Simulation summary

At the DFT (PBEsol) level, orthorhombic In2BSbAs2 (space group Imm2) (-0.5% strain applied along the [100] axis) shows a mean atomic volume of 24.5 Å³/atom.
According to r2SCAN meta-GGA, orthorhombic AuCu5Co4Hf6 (space group Amm2) has a longest Hf–X distance (X = first-shell neighbor) of 2.596 Å.
At the DFT (PBEsol) level, rhombohedral PdSrF6 (space group R-3m) (remark: doubtful) shows a mh* (harmonic average over directions) of 4.553 m0.
At the DFT (PBEsol) level, tetragonal BiFeCu (space group P4/nmm) shows a mass per unit volume of 10.82 g/cm^3, an average nearest-neighbor distance of 2.620 Å, an a of 3.926 Å, a unit-cell edge length c of 6.536 Å and an average Bi-site bond length (9 nearest neighbors) of 2.831 Å.
At the HSE06+BSE level, MgGa2Te4 (space group P-42m) shows a median energy of optical transitions of 4.079 eV.
According to MACE-MPA-0 (machine-learned potential), tetragonal SnNa2Cl4I2 (space group I4/mmm) has an E_f of -1.19 eV atom⁻¹.
At the r2SCAN meta-GGA level, ZnHg3STe3 (space group Pmm2) shows a mean atomic volume of 31.0 Å³/atom.
According to GLLB-SC, trigonal Zn4Ca2S5Te (space group P3) has an electron effective mass m* of 0.20 m0.